Formula	Case	Theory	Remark	Energy change from the bare film (per pair of charges put on the faces, taking up HF and giving off H2O, negative if favorable) [eV]
a free-standing (001) film of 6 cation layers cut from polar orthorhombic (Pca21) Hf0.5Zr0.5O2	polar axis c, Hf and Zr in alternate planes, 1×2 cell, with 3 × (F⁻ added on the positive face and O replaced by F on the negative face) per 53 Å² cell	LDA on r2SCAN+rVV10 geometries	not checked against measurements; includes the effect of the field from its faces' net charge; it may have no barrier to the lower form; rough, as the bare film leaves this phase; only metastable	-2.870